formula; space group; case; method; remark; result
Fe7Cu6Si3; P4/mmm, no. 123; (001) slab; RPBE; -; "adsorption energy of H by RPBE -0.21 eV; adsorption energy of CH3 by RPBE 0.34 eV; adsorption energy of H less that of CH3 by RPBE -0.55 eV"
Ga4GeAs3; P-43m, no. 215; (110) slab; RPBE; -; "adsorption energy of H by RPBE -0.44 eV; adsorption energy of OH by RPBE -0.35 eV; adsorption energy of H less that of OH by RPBE -0.09 eV"
NbMo2O8; Cm; (001) surface, slab: large; RPBE; relaxed again to a c axis 10% longer than its try's; adsorption energy of H by RPBE -0.29 eV
Ti2AlC MAX phase; P6_3/mmc, no. 194; (0001) slab; RPBE; -; adsorption energy of H by RPBE -1.29 eV
RuP; Pnma; (011) surface; RPBE; -; adsorption energy of H by RPBE -0.15 eV
YScSb2; R-3m, no. 166; (10-14) slab, slab: large; RPBE; -; "adsorption energy of H by RPBE 0.77 eV; adsorption energy of CO by RPBE -0.53 eV; adsorption energy of H less that of CO by RPBE 1.30 eV"
SrRhGe3; I4mm; (100) surface; RPBE; -; adsorption energy of H by RPBE -0.10 eV
CsNi20N4; Cmmm, no. 65; (010) slab; RPBE; -; adsorption energy of H by RPBE 0.12 eV